Simulation summary

compound, space group, experimental value, method, result
CaTlSCl, "R3m, No. 160", -, r²SCAN+rVV10, electron effective mass in the ab plane 1.0 m_0; conduction-band effective mass along c 1.7 m_0
LaGdS3 (lanthanum gadolinium sulfide), "Pnma, No. 62", -, DFT (r2SCAN), effective electron mass in the b direction 0.46 m_0; conduction-band effective mass along c 0.50 m_0; me*[100] 0.52 m_0
CuTb2LiO2Se2, "P-4m2, No. 115", -, DFT (r2SCAN), electron effective mass in the ab plane 0.36 m_0; conduction-band effective mass along c 1.1 m_0
indium sulfide iodide (InSI), "Pmmn, No. 59", -, r²SCAN+rVV10, me*[100] 0.27 m_0; effective electron mass in the b direction 0.62 m_0; conduction-band effective mass along c 3.5 m_0
zinc fluoride (ZnF2), "Cmce, No. 64", -, r²SCAN+rVV10, effective electron mass in the b direction 0.47 m_0; me*[100] 0.47 m_0; conduction-band effective mass along c 0.59 m_0
CsEr2Cu3Se5 (cesium erbium copper selenide), "Cmcm, No. 63", -, DFT (r2SCAN), me*[100] 0.24 m_0; effective electron mass in the b direction 1.5 m_0; conduction-band effective mass along c 1.9 m_0
silver copper sulfide (AgCuS), "Pnma, No. 62", -, DFT (r2SCAN), me*[100] 0.80 m_0; conduction-band effective mass along c 1.3 m_0; effective electron mass in the b direction 1.4 m_0
CsSiBO4, "Pna21, No. 33", -, DFT (r2SCAN), effective electron mass in the b direction 0.43 m_0; conduction-band effective mass along c 0.45 m_0; me*[100] 0.69 m_0
barium oxide (BaO), "P63/mmc, No. 194", "BaO (phase not stated): electron mass 0.59 m_e (600 K, Hall mobility), electron mass 0.86 m_e (500 to 700 K, polaron, Hall mobility)", r²SCAN+rVV10, electron effective mass in the ab plane 0.37 m_0; conduction-band effective mass along c 0.58 m_0
KOH·4H2O, "P21/c, No. 14", -, r²SCAN+rVV10, conduction-band effective mass along c 0.52 m_0; effective electron mass in the b direction 0.52 m_0; electron effective mass m* parallel to the reciprocal axis a* 0.53 m_0
Ba5P2OSe, Cmc21, -, r²SCAN+rVV10, conduction-band effective mass along c 0.27 m_0; me*[100] 0.28 m_0; effective electron mass in the b direction 1.5 m_0
Cs5Br4Cl, I4/mmm, -, r²SCAN+rVV10, electron effective mass in the ab plane 0.39 m_0; conduction-band effective mass along c 0.40 m_0
CeYBr3 (cerium yttrium bromide), "C2/m, No. 12", -, r²SCAN+rVV10, effective mass mn* for electrons 13° away from [101] 39 m_0; effective electron mass in the b direction 47 m_0
ReCdO4Br, "C2/m, No. 12", -, DFT (r2SCAN), effective electron mass in the b direction 2.4 m_0; electron m* at 6° relative to the c axis 6.0 m_0; conduction-band effective mass 6° off the bc-plane normal 16 m_0
AlTa2O6 (aluminum tantalum oxide), "P42/mnm, No. 136", -, DFT (r2SCAN), electron effective mass in the ab plane 3.0 m_0; conduction-band effective mass along c 4.5 m_0
BaRhV2O8, P-3, -, DFT (r2SCAN), electron effective mass in the ab plane 14 m_0